At the ωB97X-D3(BJ) level, the reactant complex of the gas-phase reaction Ru(cyclo[CHCHCHCHN])(EtCp) + Si(OH)3(Si(OH)3) → Ru(Si(OH)3)(EtCp) + Si(OH)3(cyclo[NCHCHCHCH]) (singlet; second reactant: a molecular model of an oxygen vacancy, which is an Si-Si bond; surface modeled: silica) shows a d(Ru–N) for the bond broken by the reaction of 2.18 Å, a bond order (Mayer) of the Ru–N bond broken on going from reactants to products of 0.38, a Si···Si separation for the bond broken by the reaction of 2.32 Å, a MBO(Si–Si), bond broken by the reaction of 0.88, a separation of the ruthenium and silicon atoms between which the reaction forms a bond of 4.67 Å and a ruthenium-silicon bond order from Mayer analysis for the bond that the reaction forms of 0.00.
At the ωB97X-D3(BJ) level, the gas-phase reaction Ru(dmpd)2 + Si(NH2)4 → Ru(dmpd)(NH2) + Si(NH2)3(CH(C(CH2)(CH3))2) (second reactant: a molecular model of an amino group; surface modeled: silicon nitride; dmpd: 2,4-dimethylpentadienyl) shows a length of the newly formed Ru–N bond in the first product of 1.90 Å, a Mayer bond order between the newly bonded Ru and N atoms in the first product of 0.91, a net atomic charge of Ru in the first product by Hirshfeld partitioning of 0.39 e, a r_Si–C (new bond in product 2) of 1.90 Å, a Mayer bond order of the new Si-C bond in the second product of 0.94 and a Hirshfeld charge at the Si center of the second product of 0.45 e.